DFT results

[r2SCAN+U shifted to the HSE06 gap] triclinic Fe4O5F3 in P1: n(0) = 2.47, clamped-ion dielectric permittivity ε(∞) = 6.08, refractive index at a wavelength of 589 nm = 2.43, static electronic birefringence = 0.687, birefringence value (Δn) at λ = 589 nm = 0.642, direct absorption onset at α = 1 μm⁻¹ = 1.81 eV
[r2SCAN shifted to the HSE06 gap] EuHfSi2O7 in C2: n(0) = 1.81, clamped-ion dielectric permittivity ε(∞) = 3.28, refractive index at a wavelength of 589 nm = 1.87, static electronic birefringence = 0.099, birefringence value (Δn) at λ = 589 nm = 0.136, direct absorption onset at α = 1 μm⁻¹ = 2.92 eV
[r2SCAN+rVV10 shifted to the HSE06 gap] rhombohedral calcium mercury gallium bromide (CaHgGa2Br8) in R-3: n(0) = 1.92, clamped-ion dielectric permittivity ε(∞) = 3.70, refractive index at a wavelength of 589 nm = 1.98, static electronic birefringence = 0.028, birefringence value (Δn) at λ = 589 nm = 0.034, constringence = 21
[r2SCAN shifted to the HSE06 gap] monoclinic Pr2SiO4Te in P21/c: n(0) = 2.25, clamped-ion dielectric permittivity ε(∞) = 5.07, refractive index at a wavelength of 589 nm = 2.38, static electronic birefringence = 0.159, birefringence value (Δn) at λ = 589 nm = 0.212, direct absorption onset at α = 1 μm⁻¹ = 3.18 eV
[r2SCAN shifted to the HSE06 gap] monoclinic Ge7Si9 in Pm: n(0) = 3.50, clamped-ion dielectric permittivity ε(∞) = 12.2, refractive index at a wavelength of 589 nm = 4.10, static electronic birefringence = 0.012, birefringence value (Δn) at λ = 589 nm = 0.030, direct absorption onset at α = 1 μm⁻¹ = 2.34 eV
[r2SCAN+rVV10 shifted to the HSE06 gap] monoclinic potassium promethium yttrium sulfide (K2PmYS4) in P2/m: n(0) = 2.16, clamped-ion dielectric permittivity ε(∞) = 4.66, refractive index at a wavelength of 589 nm = 2.26, static electronic birefringence = 0.107, birefringence value (Δn) at λ = 589 nm = 0.136, constringence = 15
[r2SCAN+U shifted to the HSE06 gap] monoclinic Cr(BF4)2 in C2/c: n(0) = 1.37, clamped-ion dielectric permittivity ε(∞) = 1.87, refractive index at a wavelength of 589 nm = 1.37, static electronic birefringence = 0.013, birefringence value (Δn) at λ = 589 nm = 0.013, constringence = 100
[r2SCAN+rVV10 shifted to the HSE06 gap] monoclinic thallium scandium sulfide (Tl3ScS3) in P21/m: n(0) = 2.92, clamped-ion dielectric permittivity ε(∞) = 8.55, refractive index at a wavelength of 589 nm = 3.38, static electronic birefringence = 0.106, birefringence value (Δn) at λ = 589 nm = 0.166, direct absorption onset at α = 1 μm⁻¹ = 2.43 eV
[r2SCAN+rVV10 shifted to the HSE06 gap] monoclinic K3BS3 in P21/c: n(0) = 1.87, clamped-ion dielectric permittivity ε(∞) = 3.52, refractive index at a wavelength of 589 nm = 1.93, static electronic birefringence = 0.099, birefringence value (Δn) at λ = 589 nm = 0.117, constringence = 21
[r2SCAN shifted to the HSE06 gap] monoclinic SrCa3N2Br2 in Pm: n(0) = 2.09, clamped-ion dielectric permittivity ε(∞) = 4.38, refractive index at a wavelength of 589 nm = 2.18, static electronic birefringence = 0.029, birefringence value (Δn) at λ = 589 nm = 0.030, constringence = 15
[r2SCAN+rVV10 shifted to the HSE06 gap] monoclinic Pb2HgS2I2 in C2/m: n(0) = 2.65, clamped-ion dielectric permittivity ε(∞) = 7.02, refractive index at a wavelength of 589 nm = 2.89, static electronic birefringence = 0.087, birefringence value (Δn) at λ = 589 nm = 0.090, constringence = 8.4
[r2SCAN shifted to the HSE06 gap] orthorhombic holmium gallium oxide (HoGaO3) in Pnma: n(0) = 1.97, clamped-ion dielectric permittivity ε(∞) = 3.88, refractive index at a wavelength of 589 nm = 2.00, static electronic birefringence = 0.032, birefringence value (Δn) at λ = 589 nm = 0.034, constringence = 52
[r2SCAN shifted to the HSE06 gap] LiSrInF6 in P312: n(0) = 1.43, clamped-ion dielectric permittivity ε(∞) = 2.05, refractive index at a wavelength of 589 nm = 1.44, static electronic birefringence = 0.005, birefringence value (Δn) at λ = 589 nm = 0.005, constringence = 92
[r2SCAN+rVV10 shifted to the HSE06 gap] monoclinic copper titanium sulfide (Cu2TiS3) in P21/m: n(0) = 3.13, clamped-ion dielectric permittivity ε(∞) = 9.82, refractive index at a wavelength of 589 nm = 3.49, static electronic birefringence = 0.748, birefringence value (Δn) at λ = 589 nm = 1.270, direct absorption onset at α = 1 μm⁻¹ = 1.27 eV
[r2SCAN+rVV10 shifted to the HSE06 gap] cubic cesium titanium iodide (Cs2TiI6) in Fm-3m: n(0) = 2.29, clamped-ion dielectric permittivity ε(∞) = 5.26, refractive index at a wavelength of 589 nm = 3.29, direct absorption onset at α = 1 μm⁻¹ = 1.95 eV, calculated absorption edge offset above Eg = 0.15 eV, direct absorption onset at α = 10 μm⁻¹ = 2.16 eV
[r2SCAN+rVV10 shifted to the HSE06 gap] rhombohedral magnesium telluride (MgTe) in R-3m: n(0) = 2.31, clamped-ion dielectric permittivity ε(∞) = 5.35, refractive index at a wavelength of 589 nm = 2.46, static electronic birefringence = 0.014, birefringence value (Δn) at λ = 589 nm = 0.012, constringence = 12
[r2SCAN shifted to the HSE06 gap] monoclinic Rb3(O2)F5 in Cc: n(0) = 1.43, clamped-ion dielectric permittivity ε(∞) = 2.04, refractive index at a wavelength of 589 nm = 1.46, static electronic birefringence = 0.163, birefringence value (Δn) at λ = 589 nm = 0.200, constringence = 12
[r2SCAN shifted to the HSE06 gap] trigonal NaInSiF6 in P312: n(0) = 1.51, clamped-ion dielectric permittivity ε(∞) = 2.27, refractive index at a wavelength of 589 nm = 1.53, static electronic birefringence = 0.012, birefringence value (Δn) at λ = 589 nm = 0.017, constringence = 28
[r2SCAN+U+rVV10 shifted to the HSE06 gap] monoclinic iron platinum bromide (FePtBr6) in C2/c: n(0) = 2.41, clamped-ion dielectric permittivity ε(∞) = 5.80, refractive index at a wavelength of 589 nm = 2.85, static electronic birefringence = 0.039, birefringence value (Δn) at λ = 589 nm = 0.085, direct absorption onset at α = 1 μm⁻¹ = 2.05 eV
[r2SCAN+rVV10 shifted to the HSE06 gap] trigonal SnAs4Te7 in P-3m1: n(0) = 7.66, clamped-ion dielectric permittivity ε(∞) = 58.7, refractive index at a wavelength of 589 nm = 4.98, static electronic birefringence = 0.602, birefringence value (Δn) at λ = 589 nm = 1.200, direct absorption onset at α = 1 μm⁻¹ = 0.47 eV
[r2SCAN shifted to the HSE06 gap] orthorhombic francium copper fluoride (FrCuF5) in Immm: n(0) = 2.15, clamped-ion dielectric permittivity ε(∞) = 4.64, refractive index at a wavelength of 589 nm = 2.75, static electronic birefringence = 0.887, birefringence value (Δn) at λ = 589 nm = 2.015, direct absorption onset at α = 1 μm⁻¹ = 2.57 eV
[r2SCAN+rVV10 shifted to the HSE06 gap] Rb3LaSc2Se6 in C2/m: n(0) = 2.33, clamped-ion dielectric permittivity ε(∞) = 5.44, refractive index at a wavelength of 589 nm = 2.52, static electronic birefringence = 0.136, birefringence value (Δn) at λ = 589 nm = 0.201, constringence = 8.5
[r2SCAN shifted to the HSE06 gap] tetragonal erbium cadmium neptunium oxide (ErCdNpO6) in P42nm: n(0) = 2.16, clamped-ion dielectric permittivity ε(∞) = 4.67, refractive index at a wavelength of 589 nm = 2.26, static electronic birefringence = 0.070, birefringence value (Δn) at λ = 589 nm = 0.069, constringence = 15
[r2SCAN shifted to the HSE06 gap] tetragonal sodium hafnium oxide (Na6HfO5) in I4mm: n(0) = 1.69, clamped-ion dielectric permittivity ε(∞) = 2.86, refractive index at a wavelength of 589 nm = 1.72, static electronic birefringence = 0.006, birefringence value (Δn) at λ = 589 nm = 0.009, constringence = 33